formula; space group; method; result
FrTlH; R-3m; r2SCAN+rVV10; "electric field gradient (EFG) Vzz at francium nuclei 4.26 ×10²¹ V/m²; η of the EFG at Fr 0.00; electric field gradient (EFG) Vzz at thallium nuclei 1.49 ×10²¹ V/m²; η of the EFG at Tl 0.00; electric field gradient (EFG) Vzz at hydrogen nuclei 0.34 ×10²¹ V/m²; η of the EFG at H 0.00"
Hf4TiIn; No. 12; r2SCAN; "electric field gradient (EFG) Vzz at titanium nuclei -4.75 ×10²¹ V/m²; η of the EFG at Ti 0.68; magnitude of the Ti quadrupole coupling constant 28.4 MHz; highest nuclear quadrupole resonance frequency of titanium 5.78 MHz; electric field gradient (EFG) Vzz at indium nuclei 2.88 ×10²¹ V/m²; η of the EFG at In 0.85"
La3Co7Pd2; No. 166; r2SCAN; "electric field gradient (EFG) Vzz at palladium nuclei -9.72 ×10²¹ V/m²; η of the EFG at Pd 0.00; magnitude of the Pd quadrupole coupling constant 155 MHz; highest nuclear quadrupole resonance frequency of palladium 46.6 MHz"
Hg3Sb2Br2; P-1; r2SCAN+rVV10; "electric field gradient (EFG) Vzz at antimony nuclei -19.2 ×10²¹ V/m²; η of the EFG at Sb 0.64; magnitude of the Sb quadrupole coupling constant 252 MHz; highest nuclear quadrupole resonance frequency of antimony 70.8 MHz; electric field gradient (EFG) Vzz at bromine nuclei 32.9 ×10²¹ V/m²; η of the EFG at Br 0.08"